* Y7Ir16O45(BO3) (space group P31m): DFT (r2SCAN) ρ_calc 8.35 g/cm^3, formation energy with respect to competing phases 106 meV atom⁻¹, cohesive energy per atom 5.55 eV/atom
* AlZr3Ge2Te3 (space group P3m1): r2SCAN+rVV10 ρ_calc 6.02 g/cm^3, formation energy with respect to competing phases 67 meV atom⁻¹, cohesive energy per atom 4.97 eV/atom, N(EF) 0.22 per eV per atom
* TiFeCo2 (space group P4/mmm): DFT (r2SCAN) ρ_calc 7.47 g/cm^3, formation energy with respect to competing phases 57 meV atom⁻¹, cohesive energy per atom 4.96 eV/atom, N(EF) 0.58 per eV per atom
* NiIrWO6 (space group Cmm2): DFT (r2SCAN) ρ_calc 9.18 g/cm^3, formation energy with respect to competing phases 89 meV atom⁻¹, cohesive energy per atom 5.64 eV/atom
* NaLi2In3Rh4F24 (space group R-3): DFT (r2SCAN) ρ_calc 4.82 g/cm^3, formation energy with respect to competing phases 19 meV atom⁻¹, cohesive energy per atom 3.98 eV/atom
* NaCr4Tc(CO)20(C2HNF2)3(CN)F2 (space group P1): r2SCAN+rVV10 ρ_calc 2.11 g/cm^3, formation energy with respect to competing phases 514 meV atom⁻¹, cohesive energy per atom 5.47 eV/atom
* Ca2GaSb(BO3)4 (space group P-1): DFT (r2SCAN) ρ_calc 3.98 g/cm^3, formation energy with respect to competing phases 11 meV atom⁻¹, cohesive energy per atom 6.01 eV/atom
* PdGaSn (space group F-43m): DFT (r2SCAN) ρ_calc 8.19 g/cm^3, formation energy with respect to competing phases 48 meV atom⁻¹, cohesive energy per atom 3.79 eV/atom, N(EF) 0.33 per eV per atom
* Zr3Be2Pb2Si2 (space group P-3m1): DFT (r2SCAN) ρ_calc 7.39 g/cm^3, formation energy with respect to competing phases 68 meV atom⁻¹, cohesive energy per atom 4.94 eV/atom, N(EF) 0.28 per eV per atom
* CsScC6Te2 (space group P21/m): r2SCAN+rVV10 ρ_calc 3.60 g/cm^3, formation energy with respect to competing phases 71 meV atom⁻¹, cohesive energy per atom 6.15 eV/atom, N(EF) 0.09 per eV per atom
* Li3SiS (space group R-3m): DFT (r2SCAN) ρ_calc 1.68 g/cm^3, formation energy with respect to competing phases 31 meV atom⁻¹, cohesive energy per atom 3.43 eV/atom
* Mn2AlSi2 (space group C2/m), no spin: DFT (r2SCAN) ρ_calc 5.05 g/cm^3, cohesive energy per atom 3.89 eV/atom, N(EF) 0.523 per eV per atom